First-principles data

HSE gives Sc4Sb4SeS3 (space group I4mm) (remark: doubtful: it includes the strain energy of another functional's geometry) an E_mix (ref. ScSbS and ScSbSe, both P4/nmm) of 5.660 meV per atom.
HSE predicts that Sc2Sb2SeS (space group P4mm) (remark: doubtful: it includes the strain energy of another functional's geometry) has an E_mix (ref. ScSbS and ScSbSe, both P4/nmm) of 9.188 meV per atom.